Calculated properties

Crystal, Space group, System, Method, Remark, Result
hexagonal La2MoN2O2, No. 187, at 2.5 GPa, PBEsol, -, magnetization M 0.14 μB/atom
cubic AlAg3, No. 221, -, PBE, -, formation energy per atom -0.05 eV per atom
tetragonal K2MnCoF6, No. 123, +2.4% uniaxial strain along [100], PBEsol, not the ground state, "density of states within about 0.2 eV of the Fermi energy 0.551 states/eV per atom; spin polarization near the Fermi level -70.36 %; highest spin moment of any atom 3.965 μ_B; strain energy 1.860 meV/atom; σ (uniaxial, tension positive) 1.727 GPa"
tetragonal W3MoO12, No. 107, -3% biaxial strain in the (001) plane, HSE06@PBE, -, theoretical energy gap 1.97 eV
rhombohedral SrSn2As2, No. 166, on the lattice of NaSn2As2, PBEsol, doubtful, density of states within about 0.2 eV of the Fermi energy 0.106 states/eV per atom
tetragonal KLaZr2O6, No. 123, -, PBEsol, -, minimum optical phonon frequency ω_min at the Γ point (imaginary modes negative) -79.91 cm⁻¹
SnGe3, P3m1, -, PET-MAD-S 1.6 (machine-learned potential), -, cell volume per atom 26.1 Å³/atom
Y2Bi2Se3Te3, Cm, -1.5% biaxial strain in the (100) plane, r2SCAN+D3(BJ), -, theoretical smallest valence-to-conduction band gap at the same k-point 1.325 eV